DFT results

| formula | symmetry | system | theory | remark | result |
|---|---|---|---|---|---|
| MnHfF6 | R-3 | - | r²SCAN | doubtful | hole mass (harmonic mean over directions) 2.284 m_e |
| HfZr2N | Cmc2_1 | - | rev-vdW-DF2 | - | density of states within about 0.2 eV of the Fermi level 0.657 states/eV per atom |
| CaCrNiAs2 | I-4m2 | - | r²SCAN | doubtful | density of states within about 0.4 eV of the Fermi level 0.375 states/eV per atom; spin polarisation near the Fermi level 64.15 %; largest spin moment on one atom 2.742 μB |
| NiAs-type PdTe(10-10) slab | - | 14.4 Å film | GGA-PBEsol | - | density of states within about 0.2 eV of the Fermi level 0.476 states/eV per atom |
| TiRu4Ge3(100) slab | I4/mmm | 4.2 Å film | GGA-PBEsol | - | density of states within about 0.2 eV of the Fermi level 1.155 states/eV per atom |
| HgTlInPbBr4 | Cm | - | SevenNet-l3i5 (machine-learned potential) | doubtful: it relaxed to a cell whose proportions differ from the given one's by over 8% | bulk modulus 3 GPa |
| SrMg2Pd | Cmcm | neutral H interstitial, 32-atom cell | GGA-PBEsol | - | density of states within about 0.4 eV of the Fermi level 0.526 states/eV per atom |
| CaMnCl4 | P2/m | free-standing 2D crystal, 1 layer | HSE | - | ionization potential 7.99 eV |
| Ru4RhPt3 | P4mm | (110) surface, 3.8 Å film | r²SCAN | - | work function 5.33 eV |
| NiZnAs | F-43m | - | PBEsol+DMFT | - | largest lasting moment of a d shell in the paramagnet 0.042 μB; largest instantaneous moment of a d shell 0.945 μB |
| MgLaPd2 | R-3m | - | GGA-PBEsol | - | bulk modulus 76 GPa |
| MgZrGa2 | P4/mmm | neutral Zr on the Mg site, 32-atom cell, from the pure elements | GGA-PBEsol | - | defect formation energy 0.16 eV |